{"formula": "bare Mo(110) vs. AlN(0001) with θ(NH₂) = 0.75 and θ(NH₃) = 0.25 per top Al atom", "case": "initial uptake of MoCl5 after the inhibitor (dimethylamino)trimethylsilane (100 Pa; a layer with a one-molecule gap in each cell wherever it stays), P_prec = 10 Pa", "xc": "transition-state theory on optB88-vdW//r2SCAN+rVV10 (no better than guessing on published processes)", "remark": "r2SCAN+rVV10 missed its lab check on sticking probabilities; first steps on ideal surfaces, not a film's selectivity; this approach missed its lab check on selectivity; uptake on AlN may be too low; uptake on Mo(110) may be too high", "log10 of the uptake rate on Mo(110) over that on AlN (250 °C)": 2.9, "log10 of the uptake rate on Mo(110) over that on AlN (400 °C)": 3.4, "log10 of the uptake rate on Mo(110) over that on AlN (550 °C)": 3.6}